PBEsol on r2SCAN+rVV10 geometries predicts that free-standing wz-ZnO(10-10) (bulk space group P6_3mc, thickness of 6 cation layers) (2×1 cell, bare, 1 In on Zn sites and 1 N on O sites per 34 Å² cell, dopants in the second cation layer) (remark: not checked against measurements) has a solution energy (taking up bixbyite In2O3 and NH3 and giving off wurtzite ZnO and H2O) of 1.693 eV per In and a change on doping in the vacuum-level step (face near the dopants minus far face) of -0.01 eV.